## Ti$_{4}$AlSb (P-1)
AM05 results
calculated band-gap energy: 0.00 eV

## Mg$_{2}$Cd$_{2}$HgTe$_{5}$ (R3m), -1.2% biaxial strain in the (0001) plane
HSE06 hybrid DFT results
remark: without LO-TO splitting
ω$_{max}$(Γ): 278 cm⁻¹

## Al4GaInAs6 (P3m1)
r2SCAN meta-GGA results
remark: without LO-TO splitting
ω$_{max}$(Γ): 382 cm⁻¹

## CdHBr (P1)
DFT (PBEsol) results
ε$_{∞}$ (isotropic average): 3.719
directionally averaged long-wavelength refractive index: 1.928

## In2LuAlSe5S (P1)
DFT (PBEsol) results
V/N: 23.7 Å^3/atom

## In$_{2}$Sn (C2/m)
PET-OMAD-S (machine-learned potential) results
remark: doubtful: it relaxed to a cell whose proportions differ from the given one's by over 8%; without LO-TO splitting
ω$_{max}$(Γ): 104 cm⁻¹

## FeCu$_{2}$Ga$_{4}$ (I4/mmm), -3% biaxial strain in the (100) plane, other dimensions held
MACE-MPA-0 (machine-learned potential) results
lowest zone-center optical phonon frequency (negative if imaginary): 29.67 cm⁻¹

## MgHg$_{2}$Zn$_{5}$S$_{8}$ (P3m1)
PET-OMAD-S+D3(BJ) (machine-learned potential) results
V/N: 20.4 Å^3/atom

## Na$_{2}$MgZrSe$_{4}$ (P2/m), +1% biaxial strain in the (010) plane
HSE12 results
calculated band-gap energy: 1.72 eV

## HfZr$_{3}$Sn$_{2}$N$_{2}$ (P3m1)
optB88-vdW results
calculated band-gap energy: 0.00 eV

## Ga$_{2}$TeSe (P4mm)
HSE06 hybrid DFT results
C13: 16.68 GPa
C33: 63.04 GPa
C44: 12.22 GPa
Hill-averaged Poisson ratio: 0.277
speed of sound (longitudinal, polycrystalline): 3.657 km/s
transverse sound velocity v$_{t}$ of the polycrystalline aggregate: 2.031 km/s

## CdAgCl3 (P-31m)
r2SCAN meta-GGA results
V/N: 24.9 Å^3/atom

## Mg3Be3Se4Te2 (P3m1), on the lattice of Cd3Be3Se4Te2
DFT (PBEsol) results
lowest zone-center optical phonon frequency (negative if imaginary): 27.56 cm⁻¹

## Cd$_{2}$Si$_{2}$PSbAs$_{2}$ (C2)
PET-MAD-S 1.6 (machine-learned potential) results
lowest zone-center optical phonon frequency (negative if imaginary): 48.99 cm⁻¹

## HfIrCuAl (F-43m)
HISS results
remark: without LO-TO splitting
ω$_{max}$(Γ): 260 cm⁻¹

## CsNbS$_{3}$ (Amm2)
DFT (PBEsol) results
crystal density: 3.870 g cm⁻³
mean nearest-neighbour (NN) spacing: 2.509 angstrom
lattice parameter a: 4.262 angstrom
unit-cell parameter b: 7.712 angstrom
c lattice constant: 8.405 angstrom
avg. NN distance at the Cs site (11 neighbors): 3.638 angstrom